First-principles data

Task: estimate the HSE06 result for Mg4Ti2SiGeN8 (Pm).
Answer: mass density 3.602 g/cm^3, average distance from each atom to its closest neighbor 1.878 Å, unit-cell parameter a 5.091 Å, b 6.425 Å, lattice parameter c 5.718 Å and conventional unit-cell parameter β 90.01 deg

Task: estimate the GGA-PBEsol result for NaHClBr (Cm).
Answer: formation energy from the elements -1.12 eV atom⁻¹

Task: estimate the HSE06 result for the Si_Bi defect (6-fold site) in bismuth niobate (P-1) (substitution level 1/4).
Answer: substitution energy E_sub -1.03 eV

Task: estimate the rev-vdW-DF2 result for the Ca_Hf defect in hafnium nickel silicide (HfNi₂Si₂) (I4/mmm) (substitution level 1/5).
Answer: density of states N(E) averaged over approximately EF ± 0.4 eV 0.569 states/eV per atom

Task: estimate the rSCAN result for the neutral Va_Ag defect in SrAgAl₆ intermetallic (P4/mmm) (32 atoms per supercell, pure elements as reference) (remark: doubtful: it includes the strain energy of another functional's geometry).
Answer: energy of formation 1.21 eV

Task: estimate the r²SCAN result for the (010) face of Pb₃S₂Te (C2/c) (19.5 Å thick film).
Answer: valence band maximum below the vacuum level 4.74 eV

Task: estimate the r²SCAN result for the (110) face of Sc₂Zr₂Ag intermetallic (I4/mmm) (9.0 Å thick film).
Answer: average distance from each atom to its closest neighbor 2.943 Å, geometric slab thickness excluding atomic radii 6.813 Å and shortest interatomic distance 2.870 Å

Task: estimate the r2SCAN+D3(BJ) result for platinum tantalum sulfide (PtTa₂S₆) (C2/m).
Answer: unit-cell parameter a 11.87 Å, b 3.273 Å and lattice parameter c 9.951 Å

Q: What does TM give for TiAl2 (Pmmn)?
A: The density of states N(E) averaged over approximately EF ± 0.2 eV is 0.690 states/eV per atom.

Task: estimate the r²SCAN result for the neutral Hᵢ defect in RuCuAl₃ intermetallic (I4mm) (25 atoms per supercell, pure elements as reference).
Answer: energy of formation 0.78 eV

Task: estimate the r2SCAN+SOC result for a neutral N interstitial in TaNb6MoC4 (P3m1) (48-atom cell).
Answer: density of states N(E) averaged over approximately EF ± 0.4 eV 0.363 states/eV per atom

Q: What does SevenNet-l3i5 (machine-learned potential) give for SrCaMg4O6 (C2/m)?
A: The Debye temperature (elastic) is 598.3 K.

Task: estimate the r²SCAN result for barium magnesium zirconium oxide (BaMgZr₂O₆) (I-42m).
Answer: average volume per atom 13.3 Å³/atom

Q: What does GGA-PBEsol give for the neutral Teᵢ defect in copper mercury indium telluride (CuHgInTe₃) (Cm) (36 atoms per supercell, pure elements as reference)?
A: The energy of formation is 1.70 eV.

Q: What does LDA give for the C_As defect (site 2 of 2) in In₇P₂As₂Sb₃ (Cm) (substitution level 1/6) (remark: doubtful: it includes the strain energy of another functional's geometry)?
A: The substitution energy E_sub is 3.36 eV.

Task: estimate the r²SCAN result for ordered Ba₀.₃₇₅Sr₀.₆₂₅S (Amm2).
Answer: average volume per atom 29.6 Å³/atom

Q: What does rVV10 give for Cr substituting for Sb in SnSb2Te4 (R-3m) (1 in 8)?
A: The computed energy gap between occupied and unoccupied states is 0.139 eV.

Task: estimate the HSE06 result for RhAgAuZn₃ intermetallic (I4/mmm).
Answer: K0 120 GPa

Task: estimate the HSE06 result for CsZn₂BO₃Cl₂ (R32).
Answer: computed largest eigenvalue gap in the neighborhood of the Fermi level 5.632 eV and computed energy gap between occupied and unoccupied states 5.632 eV

Task: estimate the r2SCAN+SOC result for the Si_As defect (site 3 of 3) in Al₅BN₃As₃ (P3m1) (substitution level 1/12).
Answer: density of states N(E) averaged over approximately EF ± 0.4 eV 0.093 states/eV per atom

Task: estimate the GGA-PBEsol result for the neutral Va_Hf defect (16-fold site) in hafnium ruthenium silicide (Hf₂RuSi₂) (C2/m) (30 atoms per supercell, pure elements as reference).
Answer: energy of formation 3.96 eV

Q: What does GGA-PBEsol give for the neutral Coᵢ defect in BaCoS₂O₈ (C2/m) (36-atom supercell)?
A: The net spin magnetic moment per cell is 10 μ_B and the largest atomic spin magnetic moment is 2.280 μ_B.

Q: What does LDA give for the Sc_Zr defect in ordered Zr₀.₅Ti₀.₅Te₂ (P2/m) (substitution level 1/4)?
A: The density of states N(E) averaged over approximately EF ± 0.4 eV is 0.399 states/eV per atom.

Task: estimate the GGA-PBEsol result for the (110) face of Y₂RuCo intermetallic (Fm-3m) (14.1 Å thick film).
Answer: surface formation energy 1.66 J m-2